First-principles data

Sc2ZrSnB (P4/mmm) by r2SCAN => (ρλ)_max (worst transport axis) 24.6 ×10⁻¹⁶ Ω m²
MgRh$_6$B$_5$ (C2/m, #12) by r2SCAN => unscreened free-electron (Drude) plasma energy 3.14 eV, lowest principal unscreened plasma frequency 2.49 eV, energy of the lowest-lying plasmon 13.09 eV, solar absorptance at zero transmittance 50 %, daylight transmission at 10 nm thickness 25 %, hyperbolic bandwidth 0.00 eV
Ba$_2$PdZn$_4$Ga$_3$ (P$\bar{4}$m2, #115) by r2SCAN => DOS(E$_F$) 0.45 per eV per atom
ordered SrIn$_{0.5}$Ga$_{0.5}$ (P2$_1$/m, #11) by r2SCAN => mean net atomic charge of Sr from Bader analysis 1.31 e, mean net atomic charge of In from Bader analysis -1.28 e, mean net atomic charge of Ga from Bader analysis -1.33 e
ZnO (Pnma, #62) by r2SCAN => average Bader volume of Zn 10.7 Å³, average Bader volume of O 13.4 Å³
Ca$_3$YB$_{24}$ (Cmmm, #65) by r2SCAN => second-order elastic constant C$_{11}$ 466 GPa, second-order elastic constant C$_{12}$ 10.9 GPa, second-order elastic constant C$_{13}$ 10.8 GPa, second-order elastic constant C$_{22}$ 283 GPa, second-order elastic constant C$_{23}$ 192 GPa, second-order elastic constant C$_{33}$ 283 GPa
Mg$_3$Ga$_{12}$Sn (P4/mmm, #123) by r2SCAN => interband ε$_2$ at 0.5 eV 211, interband ε$_2$ at 0.75 eV 139, interband ε$_2$ at 1 eV 102, interband ε$_2$ at 1.25 eV 76, interband ε$_2$ at 1.5 eV 43, interband ε$_2$ at 2 eV 19
K2MnSnBr6 (R-3) by r2SCAN+U+rVV10 => formation enthalpy -1.40 eV/atom
PdPtAuSn (I$\bar{4}$m2, #119) by r2SCAN => atomic volume 16.9 A^3/atom
RbMnI$_3$ (P$\bar{1}$, #2) by HSE06 => calculated band-gap energy 4.32 eV
Ba$_2$LaNbO$_6$ (C2/m, #12) by GW (G0W0 from r2SCAN) => calculated smallest direct band-gap energy E$_g$,dir 5.05 eV, renormalisation factor Z at the valence-band maximum 0.75, QP weight at the CBM 0.80, calculated E$_g$^SOC 4.94 eV, calculated smallest direct gap including spin–orbit coupling (SOC) 5.05 eV
BaYFe$_4$O$_7$ (C2, #5) by r2SCAN+U => effective electron mass at 13° to the c direction 22 m₀, electron effective mass at 13° from the normal to the bc plane 32 m₀
Sr$_2$InRhO$_6$ (P2$_1$/c, #14) by r2SCAN => mean Rh spin moment together with the spin it induces in its surroundings 2 Bohr magnetons
C18H14Cl2PdS2 (P-1) by r2SCAN+rVV10 shifted to the HSE06 gap => optical absorption edge at 1 μm⁻¹ (direct transitions only) 3.39 eV, calculated E$_{onset}$ − E$_g$ 0.02 eV, optical absorption edge at 10 μm⁻¹ (direct transitions only) 3.79 eV, coefficient of direct absorption for 589 nm light 0.00 per μm, η$_{max}$ of an ideal 0.5 μm thick solar cell (direct transitions only) 1.2 %
C11H15N5S (P-1) by r2SCAN+rVV10 => effective mass of electrons 3.10 m₀
Li$_2$MnV(PO$_4$)$_2$(OH)$_2$ (P$\bar{1}$, #2) by r2SCAN+U => electric field gradient (EFG) V$_{zz}$ at hydrogen nuclei 3.47 ×10²¹ V/m², η$_Q$(H) 0.08, magnitude of the H quadrupole coupling constant 0.240 MHz, highest pure quadrupole resonance frequency of hydrogen 0.185 MHz, electric field gradient (EFG) V$_{zz}$ at phosphorus nuclei 1.20 ×10²¹ V/m², η$_Q$(P) 0.76
Ag$_3$ZnGa$_6$ (P$\bar{3}$m1, #164) by r2SCAN => Zn–Ga nearest-neighbor distance 2.68 angstrom, closest Ga–Ga contact distance 2.76 angstrom, Ag–Ga nearest-neighbor distance 2.77 angstrom
Sc$_3$Rh$_4$Cu (R$\bar{3}$m, #166) by r2SCAN => CIELAB lightness L* 76, redness (a*) 3, CIELAB b* 7, CIELAB chroma 7
C12H8N4O (Fdd2) by HSE06 => calculated smallest direct band-gap energy E$_g$,dir 4.55 eV, calculated E$_g$^SOC 4.51 eV
KTl2UCl8 (P2/m) by r2SCAN+rVV10 => average Bader volume of K 22.6 Å³, average Bader volume of Tl 32.8 Å³, average Bader volume of U 17.4 Å³, average Bader volume of Cl 33.2 Å³
RhSi$_4$ (P3$_1$21, #152) by r2SCAN => bulk modulus B$_0$ 139 GPa
FrNpF$_6$ (P$\bar{1}$, #2) by r2SCAN+U => energy above the convex hull 0.0 meV/atom, ρ$_{calc}$ 5.92 g cm⁻³
ScAuGe (Pnma, #62) by HSE06 => calculated band-gap energy 0.00 eV
SrMgInGe$_2$ (I$\bar{4}$m2, #119) by r2SCAN => calculated band-gap energy 0.00 eV